First-principles data

cubic LiTiCoSn [#216], in the unit cell of LiTiRhSn; optPBE-vdW; magnetic moment per atom 0.00 Bohr magnetons per atom